Computed values

Q: What does r2SCAN give for marcasite-type FeP$_{2}$?
A: The formation energy is -0.43 eV/atom.
When it is measured, the formation enthalpy is -221 kJ/mol (298 K, relative to white phosphorus).

Task: estimate the r2SCAN result for Ba3CdNb2O9 (space group P-3m1).
Answer: formation energy -2.97 eV/atom